First-principles data

compound & symmetry & theory & formation energy [eV/atom] \\
\hline
orthorhombic Zn$_{2}$AsN$_{3}$ & Cmc2$_{1}$ & HSE06 & 0.0 \\